First-principles data

## B4 ZnO, point defect Rh_Zn, q = 0, S = 3/2, approximately C_3v symmetry
r2SCAN on HSE06 geometries results
sum of O atomic spin populations: 0.67 electrons
sum of Rh atomic spin populations: 2.26 electrons
sum of Zn atomic spin populations: 0.07 electrons

## cassiterite (SnO₂), Zn_Sn–Ta_Sn center, charge state +1, total spin 1, approximate point group C1
r2SCAN on HSE06 geometries results
sum of O atomic spin populations: 2.03 electrons
sum of Sn atomic spin populations: -0.04 electrons
sum of Ta atomic spin populations: 0.00 electrons
sum of Zn atomic spin populations: 0.01 electrons

## monoclinic ZrO2 (P21/c), Pd on Zr's site, charge +1, spin 1/2, about C1 symmetry
DD-PBE0 on HSE06 geometries results
remark: a lower, rearranged state exists
sum of O atomic spin populations: 0.96 electrons
sum of Pd atomic spin populations: 0.06 electrons
sum of Zr atomic spin populations: -0.02 electrons

## antiferrodistortive SrTiO₃, point defect Ru_Ti, charge state +1, total spin 3/2, approximate point group C1
r2SCAN on HSE06 geometries results
remark: some of the distortion may be the host's own
sum of O atomic spin populations: 1.03 electrons
sum of Ru atomic spin populations: 1.91 electrons
sum of Sr atomic spin populations: 0.02 electrons
sum of Ti atomic spin populations: 0.04 electrons

## rutile TiO₂ (P4₂/mnm), point defect Pt_Ti, charge state +2, total spin 1, approximate point group C1
PBEsol on HSE06 geometries results
sum of O atomic spin populations: 1.55 electrons
sum of Pt atomic spin populations: 0.51 electrons
sum of Ti atomic spin populations: -0.06 electrons

## quartz (SiO₂) (P3₂21), point defect Os_Si, charge state -1, total spin 3/2, approximate point group C2
HSE06 results
sum of O atomic spin populations: 0.71 electrons
sum of Os atomic spin populations: 2.27 electrons
sum of Si atomic spin populations: 0.02 electrons